Simulation summary

We ran r2SCAN+rVV10 on Ca₂MgSbAs (Cmc2₁) and found that its bulk over shear modulus is 1.58, its longitudinal sound speed is 4.76 km/s, its transverse sound speed is 2.79 km/s, its mean sound speed is 3.09 km/s, its Debye temperature is 305 K and its minimum lattice thermal conductivity is 0.63 W/(m K).
When Ir₄Ga₈B (I4₁/acd) is calculated with r2SCAN meta-GGA, the colour CIELAB (L*) is 75, the colour CIELAB (a*) is -1, the colour CIELAB (b*) is 1 and the colour CIELAB (C*) is 1.
We ran r2SCAN+U+rVV10 on (NH₄)₂TiF₅ (Pnma) and found that its electron effective mass is 25.00 electron masses.
When NiReF₆ (R3̄) is calculated with r2SCAN+U, the shear modulus is 28.7 GPa, the Young's modulus is 68.2 GPa, the Poisson ratio is 0.19, the density is 5.94 g/cm³, the hydrostatic bulk modulus is 33.2 GPa and the universal anisotropy index is 3.2.
We ran r2SCAN meta-GGA on BaPd₃Ag₂ (P6/mmm) and found that its bulk modulus is 92 GPa.
When Sr₂InSn₆ (Immm) is calculated with r2SCAN meta-GGA, the reflectance (450 nm) is 61 %, the reflectance (550 nm) is 58 %, the reflectance (633 nm) is 56 % and the reflectance (650 nm) is 55 %.
We ran r2SCAN meta-GGA on NdCoSb2 (P4/nmm) (remark: metallic, and in good metals electrons carry most of the heat) and found that its bulk over shear modulus is 1.79, its longitudinal sound speed is 4.06 km/s, its transverse sound speed is 2.30 km/s, its mean sound speed is 2.56 km/s, its Debye temperature is 265 K and its minimum lattice thermal conductivity is 0.58 W/(m K).
We ran r2SCAN meta-GGA on ZrH₂S (R3m) and found that its electron effective mass is 0.54 electron masses.
When VRuBi (P4/nmm) is calculated with r2SCAN+rVV10, the nearest neighbours (V–Ru) is 2.57 Å and the nearest neighbours (Ru–Bi) is 2.93 Å.
When Dy₅Ir₄Si₁₀ (P4/mbm) is calculated with r2SCAN meta-GGA, the mean Bader basin volume (Dy) is 15.6 Å³, the mean Bader basin volume (Ir) is 23.6 Å³ and the mean Bader basin volume (Si) is 16.5 Å³.
We ran r2SCAN meta-GGA on Sr₃UO₂(TeO₃)₄ (C2/c) and found that its nearest neighbours (U–O) is 1.82 Å, its nearest neighbours (Te–O) is 1.84 Å and its nearest neighbours (Sr–O) is 2.46 Å.
When CsSmS₂ (R3̄m) is calculated with GW (G₀W₀@r2SCAN) (remark: 4f levels left out), the calculated least direct gap is 4.28 eV, the quasiparticle weight at valence top is 0.77 and the quasiparticle weight at conduction bottom is 0.82.